First-principles data

Zr3TaGa2C2 [P-3m1, #164] | PET-OMat-S (machine-learned potential) (remark: without LO-TO splitting) | highest zone-center phonon: 604 cm-1
LuAgP2 [P4/nmm, #129] | PBEsol (remark: without LO-TO splitting) | highest zone-center phonon: 288 cm-1
Sb2Se [C2/m, #12] | MACE-MPA-0 (machine-learned potential) (remark: doubtful: it relaxed to a cell whose proportions differ from the given one's by over 8%; without LO-TO splitting) | highest zone-center phonon: 201 cm-1
NbPt2 [Fd-3m, #227] | PBEsol (remark: without LO-TO splitting) | highest zone-center phonon: 308 cm-1
Fe10CoPt [P-1, #2] | EAM (force field) (remark: without LO-TO splitting) | highest zone-center phonon: 326 cm-1
Hf2TaTe6 [C2/m, #12] | rVV10 (remark: without LO-TO splitting) | highest zone-center phonon: 179 cm-1
LaCu5 [F-43m, #216] | PET-OMAD-S (machine-learned potential) (remark: without LO-TO splitting) | highest zone-center phonon: 269 cm-1
HfMo2Se8 [P-3m1, #164] | rVV10 (remark: without LO-TO splitting) | highest zone-center phonon: 349 cm-1